{"formula": "NbSe₄V", "sg": "P6̄m2", "xc": "rSCAN", "magnetic moment per atom [Bohr magnetons per atom]": 0.15}
{"formula": "Co₂Fe₃Pt", "sg": "P3̄m1", "case": "[112̄0]–[0001] shear strain: +2.25%", "xc": "PBEsol", "magnetic moment per atom [Bohr magnetons per atom]": 2.03}
{"formula": "Re₂ScTaV₂", "sg": "Imm2", "xc": "optB88-vdW", "average volume per atom [Å³ per atom]": 16.1}
{"formula": "Ge₄STe₃", "sg": "Pm", "case": "(010)-plane biaxial strain: +3%", "xc": "r²SCAN+rVV10", "lattice parameter a [Å]": 4.440, "lattice constant b [Å]": 4.024, "lattice parameter c [Å]": 12.26, "crystallographic density Dx [g cm⁻³]": 5.374, "avg. NN distance rNN [Å]": 2.684, "minimum first-shell coordination distance d_min of S [Å]": 2.463}